formula  space group  system  method  remark  result
HgSSeZn  Cm, no. 8  S<sub>Se</sub><sup>0</sup> center (site 3 of 3), 48-atom supercell, referenced to the pure elements  vdW-DF  doubtful: it includes the strain energy of another functional's geometry  defect formation enthalpy ΔH<sub>f</sub> -0.61 eV
CaRhSb<sub>2</sub>  P4/nmm, no. 129  (100) slab, thickness t = 8.6 Å  DFT (r2SCAN)  doubtful  electronic density of states near the Fermi level (within about 0.2 eV) 0.279 states/eV per atom
Nb2VRu6Zn3  Immm  -  AM05  -  electronic density of states near the Fermi level (within about 0.4 eV) 0.823 states/eV per atom
cubic AlN  F-43m, no. 216  Ag<sub>Al</sub> center, sublattice concentration 1/27  N12  -  energy of substitution 7.50 eV
MgPd<sub>2</sub>Zn  I4/mmm, no. 139  -  v2-sregTM  -  electronic density of states near the Fermi level (within about 0.4 eV) 0.264 states/eV per atom
HfTaSSe3  P3m1  neutral Ta-on-Hf antisite, 24-atom cell  DFT-LDA  -  electronic density of states near the Fermi level (within about 0.4 eV) 0.438 states/eV per atom
HfIn<sub>6</sub>Zr<sub>5</sub>  Immm, no. 71  (001) slab, thickness t = 19.8 Å  MACE-MPA-0 (machine-learned potential)  -  surface energy per unit area 1.18 J/m²
O<sub>8</sub>Si<sub>2</sub>TaY  I-4m2, no. 119  -  DFT (PBEsol)  -  average high-frequency dielectric constant 4.191; n<sub>∞</sub> (orientational average) 2.047; n<sub>e</sub> − n<sub>o</sub> 0.082
Y10In3Te3  P-62m  Br substituting for Te, 1 in 6  HSEsol  -  electronic density of states near the Fermi level (within about 0.4 eV) 0.565 states/eV per atom
CaAl2O4  P21/m  P substituting for O (site 2 of 4), 12.5% P  B3PW91  -  calculated maximum gap around the Fermi energy 2.321 eV; calculated E<sub>LUMO</sub> − E<sub>HOMO</sub> 0.000 eV
GaSrZn  P6<sub>3</sub>/mmc, no. 194  Ag<sub>Zn</sub> center, sublattice concentration 1/8  DFT (r2SCAN)  -  electronic density of states near the Fermi level (within about 0.4 eV) 0.652 states/eV per atom
S<sub>5</sub>Sc<sub>8</sub>Se<sub>6</sub>Te  P2/m, no. 10  -  HSE06+D3  -  D<sub>calc</sub> 3.890 g cm⁻³; average nearest-neighbor distance 2.597 Å; a 6.646 Å; unit cell dimension b 3.828 Å; unit-cell edge length c 18.95 Å; conventional unit-cell parameter β 96.82 degrees
Mg4SSe3  Pmn21  As substituting for S, 1 in 8  hybrid DFT (HSE06)  -  calculated maximum gap around the Fermi energy 1.853 eV; calculated E<sub>LUMO</sub> − E<sub>HOMO</sub> 1.384 eV; total magnetic moment per cell 1 μB; maximum spin magnetic moment on a single atom 0.433 μB
La<sub>4</sub>PbPt<sub>3</sub>  Pmm2, no. 25  -  hybrid DFT (HSE06)  -  calculated band-gap energy 0.00 eV
damiaoite (In<sub>2</sub>Pt)  -  -  WC  -  electronic density of states near the Fermi level (within about 0.4 eV) 0.421 states/eV per atom
B<sub>2</sub>PSb  R3m, no. 160  (11-20) slab, thickness t = 10.4 Å  PET-OMat-S+D3(BJ) (machine-learned potential)  -  surface energy per unit area 1.39 J/m²
BiSbSnZn  R3m, no. 160  (11-20) slab, thickness t = 9.1 Å  DFT (PBEsol)  -  electronic density of states near the Fermi level (within about 0.2 eV) 0.147 states/eV per atom
Au<sub>4</sub>Sc<sub>5</sub>Zr  P4/mmm, no. 123  Zn<sub>Au</sub> center (site 2 of 2), sublattice concentration 1/16  r2SCAN+D3(BJ)  -  electronic density of states near the Fermi level (within about 0.4 eV) 0.819 states/eV per atom
C<sub>2</sub>Ge<sub>13</sub>Sn  Cm, no. 8  v<sub>Ge</sub><sup>0</sup> center (site 10 of 13), periodic cell with 48 atoms  DFT (r2SCAN)  -  electronic density of states near the Fermi level (within about 0.4 eV) 0.149 states/eV per atom
CGe<sub>4</sub>Sn<sub>3</sub>  P3m1, no. 156  v<sub>Sn</sub><sup>0</sup> center (site 1 of 3), 32-atom supercell, referenced to the pure elements  DFT-LDA  doubtful: it includes the strain energy of another functional's geometry  defect formation enthalpy ΔH<sub>f</sub> 1.78 eV
GaNZr<sub>2</sub>  R3m, no. 160  v<sub>Ga</sub><sup>0</sup> center, periodic cell with 28 atoms  DFT (PBEsol)  -  electronic density of states near the Fermi level (within about 0.4 eV) 0.477 states/eV per atom
O<sub>8</sub>PSr<sub>3</sub>V  R3m, no. 160  -  DFT (PBEsol)  doubtful  conduction-band effective mass 5.43 m₀
Sr2Pd4AuGa3  P-4m2  neutral Au interstitial, 30-atom cell, from the pure elements  hybrid DFT (HSE06)  doubtful: it includes the strain energy of another functional's geometry  defect formation enthalpy ΔH<sub>f</sub> 0.29 eV
AlNi<sub>2</sub>V  Fm-3m, no. 225  (110) slab, thickness t = 10.1 Å  DFT (r2SCAN)  -  surface energy per unit area 2.11 J/m²